BaPt2GeBi [P21/m]; PET-OMAD-S (machine-learned potential); atomic volume: 22.8 Å³/atom
CoNi2Zn(1 0 0) slab [#139], 7.1 Å thick layer; DFT-r2SCAN; surface energy: 2.03 J/m^2
NbWS3Te [#25], Ga_W center (10-fold site), 1-in-4 replacement; HSEsol+SOC; electronic density of states near the Fermi level (within about 0.4 eV): 0.215 states/eV per atom
Pd5SnSi [P4/mmm], Ge substituting for Si, 1 in 4; PET-OMat-S (machine-learned potential); substitution energy E_sub: 0.65 eV
Au10Zn2Bi [#2]; HSE12s; electronic density of states near the Fermi level (within about 0.4 eV): 0.279 states/eV per atom
Rb2LiAlH6 [#225]; DFT-HSE06; computed band gap Eg: 3.29 eV
Hf2NiGe2(0 0 1) slab [#12], 8.5 Å thick layer; DFT (LDA); electronic density of states near the Fermi level (within about 0.2 eV): 0.977 states/eV per atom
TaMoSe3Te [#25], Fe_Mo center (next to 4 Se and 2 Te), doped with 12.5% iron; r²SCAN+rVV10; near-EF spin polarization: -5.88 %; total spin moment ms of the cell: 2.152 μB; largest local magnetic moment (spin contribution): 2.443 μB
CoAl5(11-20) slab [#164], 8.4 Å thick layer; v2-sregTM; computed band gap Eg: 0.00 eV
LaAgInGa(1 1 0) slab [#216], 10.0 Å thick layer; HSE12+SOC; computed band gap Eg: 0.00 eV
RhCo3Al4 [#123], neutral V_Co center (site 1 of 2), 32-atom host supercell; DFT-r2SCAN (remark: doubtful); near-EF spin polarization: 39.67 %
1T-platinum disulfide, Si_S center, 1-in-18 replacement; r²SCAN+D3(BJ); computed gap between the highest occupied and lowest unoccupied levels: 0.021 eV
Ti4MoC4N [R-3m]; DFT (LDA); electronic density of states near the Fermi level (within about 0.4 eV): 0.339 states/eV per atom
Mn7Fe9 [#221], Mo_Mn center (site 3 of 3), 1-in-14 replacement; DFT-r2SCAN (remark: doubtful: the cell isn't fully relaxed); electronic density of states near the Fermi level (within about 0.4 eV): 1.096 states/eV per atom; near-EF spin polarization: -55.82 %; total spin moment ms of the cell: 90.89 μB; largest local magnetic moment (spin contribution): 3.454 μB
aluminum monoxycarbide [#122]; DFT-r2SCAN; lattice parameter a: 4.407 Å; c-axis lattice parameter: 9.170 Å
Hg4Zn2Se3S3 [#8]; DFT-PBEsol; atomic volume: 25.0 Å³/atom
D022 niobium trialuminide, Bi_Nb center, 1-in-9 replacement; DFT-HSE06; substitution energy E_sub: 6.32 eV
zirconium tetrafluoride, neutral V_Zr center in a sheet, 40-atom host supercell; HSEsol; computed largest gap near EF: 4.013 eV; computed gap between the highest occupied and lowest unoccupied levels: 0.506 eV; total spin moment ms of the cell: 4 μB; largest local magnetic moment (spin contribution): 0.509 μB
Ni4Si(1 1 0) slab [#87], 3.8 Å thick layer; HSEsol; electronic density of states near the Fermi level (within about 0.2 eV): 0.532 states/eV per atom
Au4Ag3Al [#123]; PET-OMat-S (machine-learned potential) (remark: without LO-TO splitting); highest-frequency Γ mode without LO–TO splitting: 245 cm^-1
Sr2In2Al [#12]; DFT-PBEsol; electronic density of states near the Fermi level (within about 0.4 eV): 0.508 states/eV per atom
Mg2ScPd2(10-11) slab [#164], 12.7 Å thick layer; rev-vdW-DF2; electronic density of states near the Fermi level (within about 0.2 eV): 0.565 states/eV per atom
Rb2LiCdF6 [#225], neutral Li_Cd center, 40 atoms per supercell, pure elements as reference; mBEEF (remark: doubtful: it includes the strain energy of another functional's geometry); formation energy: 1.95 eV
YAu8Al4 [#2], neutral Y_Au center (next to 4 Al, 5 Au and 1 Y), 26-atom host supercell; DFT-r2SCAN; average outward movement of the atoms coordinating the defect site: 0.067 Å; maximum displacement of a host atom from its unrelaxed position: 0.489 Å